Compound  Space group  Case  Method  Remark  Result
CdZn3S3Se  No. 156  neutral Va_{Cd}, 32-atom cell  PBEsol  doubtful: the moment doesn't fit the electron count, so bands are partly filled on this k-mesh  net μ_spin per cell 0.572 Bohr magnetons; largest local spin magnetic moment μ_spin 0.080 Bohr magnetons
CaInCl3  No. 63  neutral Va_{Cl} (site 2 of 2), 30-atom cell  Hartree-Fock  -  net μ_spin per cell 1 Bohr magnetons; largest local spin magnetic moment μ_spin 0.112 Bohr magnetons
ordered CdS0.25Se0.75  No. 38  neutral Va_{Cd} (next to 4 Se), 32-atom cell  PBEsol  doubtful  net μ_spin per cell 0.421 Bohr magnetons; largest local spin magnetic moment μ_spin 0.055 Bohr magnetons
MgLa2TiO6  No. 12  N_{O} (5-fold site), 1 in 18  PBEsol  -  net μ_spin per cell 1 Bohr magnetons; largest local spin magnetic moment μ_spin 0.575 Bohr magnetons
Na2MoF6  No. 162  neutral Na_{i}, 27-atom cell  r²SCAN+D3(BJ)-ATM  -  net μ_spin per cell 7 Bohr magnetons; largest local spin magnetic moment μ_spin 1.491 Bohr magnetons
SiO2  No. 9  Br_{O} (site 2 of 4), 1 in 24  r2SCAN  -  net μ_spin per cell 1 Bohr magnetons; largest local spin magnetic moment μ_spin 0.137 Bohr magnetons
rhombohedral KNbO3  No. 160  Ca_{Nb}, 1 in 7  PBEsol  doubtful: the cell isn't fully relaxed  net μ_spin per cell 1.032 Bohr magnetons; largest local spin magnetic moment μ_spin 0.122 Bohr magnetons
CsLiMgS2  No. 12  neutral Va_{Mg}, 30-atom cell  r2SCAN  -  net μ_spin per cell 2 Bohr magnetons; largest local spin magnetic moment μ_spin 0.395 Bohr magnetons
Ca2NCl  P63/mmc  neutral Cl vacancy, 32-atom cell  LDA  doubtful  net μ_spin per cell 0.000 Bohr magnetons; largest local spin magnetic moment μ_spin 0.000 Bohr magnetons
SrAuAs  No. 194  Ge_{As}, 1 in 8  r2SCAN  doubtful  net μ_spin per cell 0.332 Bohr magnetons; largest local spin magnetic moment μ_spin 0.031 Bohr magnetons
Sr4HfO6  R-3c  neutral H interstitial, 44-atom cell  HSE06  doubtful  net μ_spin per cell 1 Bohr magnetons
BaIn2Te4  Cccm  Sb substituting for Te (site 1 of 2), 1 in 16  r2SCAN  -  net μ_spin per cell 1 Bohr magnetons; largest local spin magnetic moment μ_spin 0.412 Bohr magnetons
Ruddlesden–Popper Sr3Ti2O7  I4/mmm  Bi substituting for Ti, 1 in 8  r2SCAN  doubtful: the moment doesn't fit the electron count, so bands are partly filled on this k-mesh  net μ_spin per cell 0.778 Bohr magnetons; largest local spin magnetic moment μ_spin 0.146 Bohr magnetons
ZnS  No. 156  C_{S} (site 8 of 8), 1 in 24  r²SCAN+D3(BJ)  doubtful: the moment doesn't fit the electron count, so bands are partly filled on this k-mesh  net μ_spin per cell 1.75 Bohr magnetons; largest local spin magnetic moment μ_spin 0.728 Bohr magnetons
LaCrP2O8  No. 147  neutral Cr_{P}, 36-atom cell  LDA+U  -  net μ_spin per cell 10 Bohr magnetons; largest local spin magnetic moment μ_spin 2.840 Bohr magnetons
KCrS2O8  P-3  V substituting for S, 1 in 6  r²SCAN+rVV10  -  net μ_spin per cell 8 Bohr magnetons; largest local spin magnetic moment μ_spin 2.251 Bohr magnetons
gamma-Ba4Ta2O9  No. 176  Rb_{Ba} (site 3 of 3), 1 in 8  r²SCAN+D3(BJ)  -  net μ_spin per cell 0.998 Bohr magnetons; largest local spin magnetic moment μ_spin 0.251 Bohr magnetons
L12 Pt3Sn  Pm-3m  Re substituting for Sn, 1 in 8  r2SCAN  doubtful  net μ_spin per cell 2.393 Bohr magnetons
Ba2CoGe2O7  P-421m  neutral H interstitial, 24-atom cell  vdW-DF2  -  net μ_spin per cell 5 Bohr magnetons; largest local spin magnetic moment μ_spin 2.519 Bohr magnetons
Sr2GeO4  P21/c  In substituting for Ge, 1 in 4  PBEsol+D3(BJ)  -  net μ_spin per cell 0.999 Bohr magnetons; largest local spin magnetic moment μ_spin 0.443 Bohr magnetons
In2Ga5As6Sb  No. 44  neutral Va_{As} (site 6 of 6), 28-atom cell  LDA  doubtful  net μ_spin per cell 0.277 Bohr magnetons; largest local spin magnetic moment μ_spin 0.045 Bohr magnetons
La3MoO6  No. 148  neutral Va_{Mo} (site 1 of 2), 40-atom cell  HSE06  not the ground state; doubtful: two programs disagree under PBEsol  net μ_spin per cell 6 Bohr magnetons
zircon-type YVO4  -  Pt_{Y}, 1 in 6  LDA  -  net μ_spin per cell 1 Bohr magnetons; largest local spin magnetic moment μ_spin 0.522 Bohr magnetons
K2TaNbO6  No. 107  Hf_{Nb}, 1 in 4  PBEsol+U  doubtful  net μ_spin per cell 0.408 Bohr magnetons; largest local spin magnetic moment μ_spin 0.025 Bohr magnetons
SrAl4O7  No. 15  Zr_{Al} (site 1 of 2), 1 in 8  r²SCAN+rVV10  -  net μ_spin per cell 1 Bohr magnetons
Rb3KCu2P2  Pm  neutral P vacancy (8-fold site), 32-atom cell  PBEsol  doubtful  net μ_spin per cell 0.229 Bohr magnetons; largest local spin magnetic moment μ_spin 0.009 Bohr magnetons
β-Si3N4  -  Li_{Si}, 1 in 18  r2SCAN  -  net μ_spin per cell 3 Bohr magnetons; largest local spin magnetic moment μ_spin 0.575 Bohr magnetons
MnSn4Te5  I4  neutral Te vacancy (next to 1 Mn and 5 Sn), 30-atom cell  LDA  not the ground state; doubtful: the moment doesn't fit the electron count, so bands are partly filled on this k-mesh  net μ_spin per cell 12.81 Bohr magnetons; largest local spin magnetic moment μ_spin 4.536 Bohr magnetons
Sc5AlN6  No. 47  neutral Va_{Sc} (site 3 of 3), 48-atom cell  LDA  doubtful  net μ_spin per cell 0.467 Bohr magnetons; largest local spin magnetic moment μ_spin 0.060 Bohr magnetons
4H-Ge  -  Ir_{Ge} (site 2 of 2), 1 in 32  r²SCAN+D3(BJ)-ATM  doubtful  net μ_spin per cell 0.222 Bohr magnetons; largest local spin magnetic moment μ_spin 0.045 Bohr magnetons
CaGe2O5  P-1  Na substituting for Ge (site 1 of 3), 1 in 8  r²SCAN+D3(BJ)-ATM  -  net μ_spin per cell 3 Bohr magnetons; largest local spin magnetic moment μ_spin 0.753 Bohr magnetons
Cs2OsO2F4  No. 139  N_{O}, 1 in 8  PBEsol  -  net μ_spin per cell 1 Bohr magnetons